DFT results

According to DFT (r2SCAN), a (001) slab of Bi2NiPr in No. 129 (no spin) has a surface formation energy of 0.7 J/m². At the DFT (r2SCAN) level, a (011) slab of Zn2CaF6 in No. 62 shows a surface formation energy of 0.7 J/m².